First-principles data

- Pb3 S2 Se1(010) surface (space group C2/c, No. 15), 12.7 Å thick film: sX-LDA theoretical min. direct gap 1.354 eV